First-principles data

| Formula | System | Method | Remark | Result |
|---|---|---|---|---|
| the reaction Ru(C6H6)* → Ru(cyclo[CCHCHCHCHCH])* + H* on Ru(0001) | - | harmonic transition-state theory on rev-vdW-DF2 | this method missed its lab check on barriers | log10 k_fwd (s⁻¹) at 200 °C 1.9; log10 k_fwd (s⁻¹) at 300 °C 3.8; log10 k_fwd (s⁻¹) at 400 °C 5.1; log10 of the reverse reaction rate per site in s⁻¹ at unit coverages and 300 °C 1.7 |
| reaction Al(CH₃)₂Cl₂* + TaCl₄* → Ta(CH₃)Cl₄* + Al(CH₃)Cl₂* on the Al-terminated Al₃Ta(110) surface | - | harmonic transition-state theory on rev-vdW-DF2 | this method missed its lab check on barriers; the program warned about an electronic state; the saddle is only one stage's, and another may be higher; DFT didn't follow the whole path; further bonds break past the saddle | log10 of the forward rate coefficient in s⁻¹ per surface site at 200 °C, for unit coverages of the reactants -12.4; log10 of the forward rate coefficient in s⁻¹ per surface site at 300 °C, for unit coverages of the reactants -8.3; log10 of the forward rate coefficient in s⁻¹ per surface site at 400 °C, for unit coverages of the reactants -5.4 |
| reaction CoCp(CO)* → Co(Cp)* + CO* on Si-terminated CoSi2(111) | - | harmonic transition-state theory on r2SCAN+rVV10//rev-vdW-DF2 | the same calculation in rev-vdW-DF2 missed its lab check on barriers | log10 k_fwd (s⁻¹) at 200 °C 8.3; log10 k_fwd (s⁻¹) at 300 °C 9.2; log10 k_fwd (s⁻¹) at 400 °C 9.9; log10 of the reverse reaction rate per site in s⁻¹ at unit coverages and 300 °C -1.4 |
| reaction Mo(N(CH3)2)2* → Mo(CH3NCH2)(N(CH3)2)* + H* on Si-terminated hexagonal MoSi2(10-11) | - | harmonic transition-state theory on r2SCAN+rVV10//rev-vdW-DF2 | the same calculation in rev-vdW-DF2 missed its lab check on barriers; the barrier may be too low, as DFT didn't follow the whole path | log10 k_fwd (s⁻¹) at 200 °C 5.4; log10 k_fwd (s⁻¹) at 300 °C 6.7; log10 k_fwd (s⁻¹) at 400 °C 7.7; log10 of the reverse reaction rate per site in s⁻¹ at unit coverages and 300 °C 4.5 |
| decomposition of *RhCl(PF₃)₂ to *RhCl(PF₃) and *PF₃ on CH₃-modified Rh(111) (CH₃ coverage 6.4 nm⁻²) | 1.57 nm² of surface per periodic cell | harmonic transition-state theory on RPBE//rev-vdW-DF2 | the barrier may be too high, as the path starts above the reactants' lowest state; may be too fast, as any rise to the separated fragments isn't counted | log10 k_fwd (s⁻¹) at 200 °C 2.4; log10 k_fwd (s⁻¹) at 300 °C 4.2; log10 k_fwd (s⁻¹) at 400 °C 5.5; base-10 logarithm of the reaction probability per incident gas molecule at 300 °C, if not blocked by the layer -10.4 |
| the reaction CH2CCHCH* → C2H2* + CH2C* on Ir(111) | - | harmonic transition-state theory on RPBE//rev-vdW-DF2 | - | log10 k_fwd (s⁻¹) at 200 °C 2.8; log10 k_fwd (s⁻¹) at 300 °C 4.6; log10 k_fwd (s⁻¹) at 400 °C 5.9; log10 of the reverse reaction rate per site in s⁻¹ at unit coverages and 300 °C 1.2 |
| reaction Cu(P(CH3)3)(acac)* → Cu(P(CH3)3)* + acac* on Cu(111) | acac: acetylacetonate | harmonic transition-state theory on r2SCAN+rVV10//rev-vdW-DF2 | the same calculation in rev-vdW-DF2 missed its lab check on barriers | log10 k_fwd (s⁻¹) at 200 °C 9.5; log10 k_fwd (s⁻¹) at 300 °C 10.1; log10 k_fwd (s⁻¹) at 400 °C 10.5; log10 of the reverse reaction rate per site in s⁻¹ at unit coverages and 300 °C 12.1; log10 of the reaction probability per incident gas molecule at 300 °C 0.0 |
| reaction Mo((CH3)3CNH)(NH2)* → Mo((CH3)3CNH)(NH)* + H* on Mo/N-terminated β-Mo2N(001) | - | harmonic transition-state theory on optB88-vdW//rev-vdW-DF2 | the same calculation in rev-vdW-DF2 missed its lab check on barriers; the program warned about an electronic state | log10 k_fwd (s⁻¹) at 200 °C 1.4; log10 k_fwd (s⁻¹) at 300 °C 3.6; log10 k_fwd (s⁻¹) at 400 °C 5.0 |
| reaction Ir(CH3C(O)CHC(CH2)O)* → Ir* + CH3C(O)CHC(CH2)O* on Si-terminated IrSi(011) (axes b < a < c) | - | harmonic transition-state theory on optB88-vdW//rev-vdW-DF2 | the same calculation in rev-vdW-DF2 missed its lab check on barriers; the surface itself rearranges; the barrier may be too low, as DFT didn't follow the whole path; DFT didn't follow the whole path | log10 k_fwd (s⁻¹) at 200 °C 3.7; log10 k_fwd (s⁻¹) at 300 °C 5.3; log10 k_fwd (s⁻¹) at 400 °C 6.5; log10 of the reverse reaction rate per site in s⁻¹ at unit coverages and 300 °C 5.9 |
| the reaction SiCl2F* → SiCl2* + F* on Si-terminated PtSi(011) (axes b < a < c) | - | harmonic transition-state theory on r2SCAN+rVV10//rev-vdW-DF2 | the same calculation in rev-vdW-DF2 missed its lab check on barriers | log10 k_fwd (s⁻¹) at 200 °C 4.7; log10 k_fwd (s⁻¹) at 300 °C 6.1; log10 k_fwd (s⁻¹) at 400 °C 7.1; log10 of the reverse reaction rate per site in s⁻¹ at unit coverages and 300 °C 4.2 |
| SiF₃I_ads → SiF₃_ads + I_ads on silicon-terminated NbSi₂(101̄2) | - | harmonic transition-state theory on optB88-vdW//rev-vdW-DF2 | the same calculation in rev-vdW-DF2 missed its lab check on barriers | log10 k_fwd (s⁻¹) at 200 °C 10.8; log10 k_fwd (s⁻¹) at 300 °C 11.0; log10 k_fwd (s⁻¹) at 400 °C 11.2; log10 of the reverse reaction rate per site in s⁻¹ at unit coverages and 300 °C -0.2; log10 of the reaction probability per incident gas molecule at 300 °C -2.0 |
| *BH₂Cl → *BH₂ + *Cl over Ni(111) | - | harmonic transition-state theory on optB88-vdW//rev-vdW-DF2 | the same calculation in rev-vdW-DF2 missed its lab check on barriers | log10 k_fwd (s⁻¹) at 200 °C 10.3; log10 k_fwd (s⁻¹) at 300 °C 10.8; log10 k_fwd (s⁻¹) at 400 °C 11.1; log10 of the reverse reaction rate per site in s⁻¹ at unit coverages and 300 °C 7.2; log10 of the reaction probability per incident gas molecule at 300 °C 0.0 |